Calculated properties

At the GGA-PBEsol level, a Ti-on-As substitution in orthorhombic Cu<sub>3</sub>AsS<sub>4</sub> (1 out of 4) shows a ΔE<sub>sub</sub> of -3.23 eV.

According to GGA-PBEsol, Sb substituting for Ag in Ba2AgO3 in Immm (1 in 5) has a ΔE<sub>sub</sub> of -1.72 eV.

According to HSE, Sb substituting for P (site 1 of 8) in In3Al5P8 in R3m (1 in 24) (remark: doubtful: it includes the strain energy of another functional's geometry) has a ΔE<sub>sub</sub> of 1.24 eV.

At the MS1 level, a Cu-on-Ag substitution (3-fold site) in Ag<sub>5</sub>Bi<sub>2</sub>O<sub>6</sub> in P-31m, #162 (1 out of 15) (remark: doubtful: it includes the strain energy of another functional's geometry) shows a ΔE<sub>sub</sub> of -0.10 eV.

At the r2SCAN+D3(BJ)-ATM level, a Ge-on-P substitution (next to 4 In) in InGaPAs in P-4m2, #115 (1 out of 8) shows a ΔE<sub>sub</sub> of 1.49 eV.

According to MACE-MPA-0 (machine-learned potential), Te substituting for Se (site 1 of 2) in Cu3PSSe3 in Cm (1 in 12) has a ΔE<sub>sub</sub> of 0.35 eV.

According to HSE, a Sn-on-Nb substitution (site 3 of 7) in Ti<sub>3</sub>Nb<sub>13</sub> in Amm2, #38 (1 out of 26) (remark: doubtful: the cells may differ in a second way, such as a distortion that only some of them made, so their differences needn't come from the stated change) has a ΔE<sub>sub</sub> of -1.08 eV.

According to GGA-PBEsol, a Br-on-S substitution (site 5 of 5) in Cd<sub>4</sub>Zn<sub>4</sub>S<sub>5</sub>Te<sub>3</sub> in P3m1, #156 (1 out of 15) has a ΔE<sub>sub</sub> of 0.68 eV.

According to GGA-PBEsol, a Sb-on-As substitution (site 2 of 2) in Sc<sub>5</sub>As<sub>4</sub>Se in C2/m, #12 (1 out of 12) has a ΔE<sub>sub</sub> of 1.19 eV.

According to rev-vdW-DF2, a Mo-on-Ti substitution in Hf<sub>2</sub>TiInN in P4/mmm, #123 (1 out of 6) (remark: doubtful: it includes the strain energy of another functional's geometry) has a ΔE<sub>sub</sub> of 1.17 eV.

At the PET-OMAD-S (machine-learned potential) level, a Cl-on-Te substitution (site 3 of 3) in La<sub>6</sub>GeTe<sub>5</sub> in C2/m, #12 (1 out of 15) shows a ΔE<sub>sub</sub> of -0.35 eV.

According to r²SCAN, a Pb-on-Ti substitution in C54-TiSi<sub>2</sub> (1 out of 12) has a ΔE<sub>sub</sub> of 6.07 eV.

At the r²SCAN level, Ag substituting for Sr in SrV2O6 in C2/m (1 in 6) shows a ΔE<sub>sub</sub> of 7.39 eV.

At the GGA-PBEsol level, a S-on-O substitution (3-fold site) in fergusonite LuTaO<sub>4</sub> in C2/c, #15 (1 out of 16) shows a ΔE<sub>sub</sub> of 4.31 eV.

At the PET-OMAD-S (machine-learned potential) level, an Al-on-Si substitution (next to 6 Sc and 3 Zr) in ScZrSi in P31m, #157 (1 out of 18) shows a ΔE<sub>sub</sub> of 1.74 eV.

According to r²SCAN, a B-on-C substitution in alpha-Ti<sub>3</sub>C<sub>2</sub>Si (1 out of 16) has a ΔE<sub>sub</sub> of 1.31 eV.

At the r2SCAN+rVV10 level, an Ag-on-vanadium substitution in A15 V<sub>3</sub>Pd (1 out of 24) shows a ΔE<sub>sub</sub> of 1.06 eV.

According to r2SCAN+SOC, a Pb-on-Pd substitution in B2 PdCu (1 out of 16) (remark: doubtful: it includes the strain energy of another functional's geometry) has a ΔE<sub>sub</sub> of 0.23 eV.

According to HSE, a vanadium-on-Bi substitution (next to 3 S) in sulphotsumoite (Bi<sub>3</sub>Te<sub>2</sub>S) (1 out of 18) (remark: doubtful: it includes the strain energy of another functional's geometry) has a ΔE<sub>sub</sub> of -1.24 eV.

At the rev-vdW-DF2 level, Ag substituting for Rh in RhSn2 in I4/mcm (1 in 8) (remark: doubtful: it includes the strain energy of another functional's geometry) shows a ΔE<sub>sub</sub> of 1.39 eV.

At the r²SCAN level, a Pb-on-Ga substitution in beta-AgGaO<sub>2</sub> (1 out of 8) shows a ΔE<sub>sub</sub> of 3.49 eV.

At the r²SCAN level, Ti substituting for Ta (site 1 of 2) in HfTa2MoC3 in R3m (1 in 8) shows a ΔE<sub>sub</sub> of -0.51 eV.

At the PET-MAD-S 1.6 (machine-learned potential) level, Hg substituting for Al in YCu2Al3 in P6/mmm (1 in 18) shows a ΔE<sub>sub</sub> of 0.77 eV.

According to PET-OMat-S (machine-learned potential), a P-on-Sb substitution in Al<sub>5</sub>AsSb<sub>4</sub> in I-4, #82 (1 out of 16) has a ΔE<sub>sub</sub> of -0.70 eV.